An O atom (neighbours Ga at 1.93 Å (which has 5 O), Ga at 1.99 Å (5 O), Ga at 2.03 Å (4 O), In at 2.28 Å (5 O); 2.35 Å from the defect) at an O vacancy (charge 0; the missing O was bonded to 1 In and 2 Ga; nearest metals Ga at 1.6 Å, Ga at 1.8 Å, In at 2.5 Å, Ga at 3.0 Å and Zn at 3.2 Å) in amorphous In-Ga-Zn oxide (In:Ga:Zn = 1:3:2) (1 eV broadening, energy scale calibrated to ZnO's measured peak) was studied in r2SCAN with a full core hole (remark: not checked against measurements; a learned potential made the glass), where its cross section at the 1st of 2 maxima in the O K-edge NEXAFS spectrum equals 1.18 Mb and its absolute height of the 2nd of 2 peaks in the oxygen K-edge absorption spectrum equals 0.72 Mb.